First-principles data

formula & space group & case & functional & remark & result & observed \\
\hline
TiMo & Pm-3m, No. 221 & using the TiRu cell parameters & PBE & - & mean density of states in a window of roughly ±0.2 eV centred on E_F 1.580 states/eV per atom; average Fermi velocity 4.456 10⁵ m/s & - \\
Ag & Fm-3m, No. 225 & ε_biax = +0.75% in the (001) plane & WC & doubtful & mean density of states in a window of roughly ±0.2 eV centred on E_F 0.265 states/eV per atom & - \\
TiWIrAl & F-43m, No. 216 & - & LDA & - & mean density of states in a window of roughly ±0.2 eV centred on E_F 0.989 states/eV per atom; average Fermi velocity 3.382 10⁵ m/s & - \\
CoPtNiAl3 & P4mm & - & PBEsol & - & mean density of states in a window of roughly ±0.2 eV centred on E_F 0.489 states/eV per atom; Voigt–Reuss–Hill shear modulus 75.19 GPa; VRH Young's modulus 199.3 GPa; C11 262.6 GPa; C12 138.2 GPa; C13 171.5 GPa & - \\
VNbCN & P3m1 & - & r²SCAN & - & mean density of states in a window of roughly ±0.2 eV centred on E_F 0.507 states/eV per atom; average Fermi velocity 3.637 10⁵ m/s; ħω_p (directional average) 4.423 eV; unscreened plasma energy in the basal plane 4.463 eV; c-axis Drude plasma frequency 4.343 eV; direction-averaged ρλ 10.03 10⁻¹⁶ Ω m² & - \\
LaNi2P2 & I4/mmm, No. 139 & - & PBE & - & mean density of states in a window of roughly ±0.2 eV centred on E_F 0.396 states/eV per atom & - \\
cubic TiH2 & - & at 4 GPa & PBEsol & - & mean density of states in a window of roughly ±0.2 eV centred on E_F 0.548 states/eV per atom; average Fermi velocity 1.985 10⁵ m/s; ħω_p (directional average) 3.010 eV; direction-averaged ρλ 10.51 10⁻¹⁶ Ω m² & - \\
B2 YZn & Pm-3m & - & PBEsol & - & mean density of states in a window of roughly ±0.2 eV centred on E_F 1.141 states/eV per atom; average Fermi velocity 2.918 10⁵ m/s; ħω_p (directional average) 4.152 eV; direction-averaged ρλ 10.05 10⁻¹⁶ Ω m² & - \\
MgB2 & P6/mmm, No. 191 & using the LuB2 cell parameters & PBEsol & - & mean density of states in a window of roughly ±0.2 eV centred on E_F 0.252 states/eV per atom; average Fermi velocity 8.111 10⁵ m/s & - \\
Zr3Al & Pm-3m, No. 221 & - & r²SCAN & - & mean density of states in a window of roughly ±0.2 eV centred on E_F 0.708 states/eV per atom; average Fermi velocity 3.289 10⁵ m/s & - \\
Ba & Im-3m & - & PBEsol & - & mean density of states in a window of roughly ±0.2 eV centred on E_F 1.229 states/eV per atom; average Fermi velocity 3.985 10⁵ m/s; Voigt–Reuss–Hill shear modulus 6.43 GPa; VRH Young's modulus 15.61 GPa; C11 12.71 GPa; C12 7.26 GPa & shear modulus = 4.8 GPa, Young's modulus = 12.8 GPa (A2, 298 K), C11 = 12.6 GPa (single crystal), C12 = 8 GPa (single crystal) \\
Ga & Cmce & - & r²SCAN & - & mean density of states in a window of roughly ±0.2 eV centred on E_F 0.154 states/eV per atom; average Fermi velocity 8.243 10⁵ m/s; ħω_p (directional average) 5.505 eV; direction-averaged ρλ 20.41 10⁻¹⁶ Ω m² & - \\